Computed values

Compound; Space group; Method; Formation energy [eV per atom]
SnGa4S7; Pc; optB88-vdW; -0.7